Simulation summary

interstitial H near the interface of Si3N4 on the polar faces of Al0.25Ga0.75N, 3.6 Å into the Al0.25Ga0.75N from interface 1, the metal face, (0001), of Al0.25Ga0.75N against Si3N4, bonded to 1 N at charge +1, bonded to 1 Al + 2 Ga at charge -1, Fermi level at the VBM of Al0.25Ga0.75N, against H2 molecules
functional: r2SCAN
remark: one site in one model; not checked against measurements
formation energy of the defect with charge q = +1: -0.36 eV

gas-phase dissociative ionization e⁻ + La(tBu)Cl2 → La(tBu)Cl⁺ (rearranged) + Cl + 2 e⁻
functional: ωB97M-V//ωB97X-D3(BJ)
remark: not checked against measurements
minimum energy thermochemically required for the reaction at 0 K: 10.46 eV